- Rb3AcO3 [Imma]: r2SCAN+rVV10 number of 2p electrons per oxygen atom in filled states 5.0, occupied O 2p band centre relative to the VBM -1.11 eV
- triclinic C₁₀H₈MnN₁₄ [P-1]: r2SCAN+rVV10 number of 3d electrons per manganese atom in filled states 5.2, occupied Mn 3d band centre relative to the VBM -2.09 eV, number of 2p electrons per carbon atom in filled states 2.5, occupied C 2p band centre relative to the VBM -6.27 eV, number of 2p electrons per nitrogen atom in filled states 3.1, occupied N 2p band centre relative to the VBM -6.09 eV
- ScGaGe [Cmmm]: DFT (r2SCAN) number of 3d electrons per scandium atom in filled states 2.0, barycentre of the filled part of the Sc 3d band referenced to the Fermi energy -2.13 eV, number of 4s electrons per gallium atom in filled states 1.2, barycentre of the filled part of the Ga 4s band referenced to the Fermi energy -6.21 eV, number of 4p electrons per gallium atom in filled states 2.0, barycentre of the filled part of the Ga 4p band referenced to the Fermi energy -3.74 eV
- triclinic C₁₁H₁₃N₅O₄S [P-1]: r2SCAN+rVV10 number of 2p electrons per nitrogen atom in filled states 3.7, occupied N 2p band centre relative to the VBM -4.82 eV, number of 3p electrons per sulfur atom in filled states 1.5, occupied S 3p band centre relative to the VBM -7.91 eV
- orthorhombic GaCa₃Sb₃ [Pnma]: r2SCAN+rVV10 number of 4s electrons per gallium atom in filled states 1.2, barycentre of the filled part of the Ga 4s band referenced to the Fermi energy -7.36 eV, number of 4p electrons per gallium atom in filled states 2.2, number of 5s electrons per antimony atom in filled states 1.7, barycentre of the filled part of the Sb 5s band referenced to the Fermi energy -9.13 eV, number of 5p electrons per antimony atom in filled states 4.4
- orthorhombic InBa₂Sb₂ [Cmc2₁]: r2SCAN+rVV10 number of 5p electrons per barium atom in filled states 6.0, barycentre of the filled part of the Ba 5p band referenced to the Fermi energy -14.35 eV, number of 5s electrons per indium atom in filled states 1.4, barycentre of the filled part of the In 5s band referenced to the Fermi energy -5.69 eV, number of 5p electrons per indium atom in filled states 2.1, number of 5s electrons per antimony atom in filled states 1.7
- monoclinic AuPt₂Ge₄ [C2/m]: DFT (r2SCAN) number of 4p electrons per germanium atom in filled states 2.6, barycentre of the filled part of the Ge 4p band referenced to the Fermi energy -4.07 eV
- orthorhombic GaAu₃Ca₄ [Pmm2]: DFT (r2SCAN) number of 5d electrons per gold atom in filled states 9.8, barycentre of the filled part of the Au 5d band referenced to the Fermi energy -4.83 eV, number of 4s electrons per gallium atom in filled states 1.7, barycentre of the filled part of the Ga 4s band referenced to the Fermi energy -5.99 eV, number of 4p electrons per gallium atom in filled states 3.0, barycentre of the filled part of the Ga 4p band referenced to the Fermi energy -1.70 eV